U₂PtC₂ [I4/mmm, tetragonal], neutral U vacancy, 25-atom host supercell
functional: HSE
electronic density of states near the Fermi level (within about 0.4 eV): 0.311 states/eV per atom
spin polarisation of the electronic states near the Fermi level: 14.64 %
net spin magnetisation per cell: 10.9 μ_B
highest spin magnetic moment among all atomic sites: 1.391 μ_B

CsRb2YI6 [R3], neutral Rb vacancy (site 1 of 2), 30-atom cell
functional: r²SCAN
net spin magnetisation per cell: 1 μ_B
highest spin magnetic moment among all atomic sites: 0.100 μ_B

Cs₂AgNbS₄ [Fddd, orthorhombic], (010) surface, 7.0 Å thick film
functional: HSE
γ_surf: 0.16 J/m^2

Pb₂SnS₂Se [Pm, monoclinic], neutral O interstitial, 24-atom host supercell
functional: HSE12s
calculated max. energy gap near E_F: 0.824 eV
calculated occupied-unoccupied gap: 0.824 eV